| Compound | Symmetry | Case | Functional | Substitution energy [eV] |
|---|---|---|---|---|
| tetragonal CaRhSi | P4/nmm, No. 129 | Ni<sub>Si</sub>, 1/8 substitution | PET-OMat-S (machine-learned potential) | 1.8 |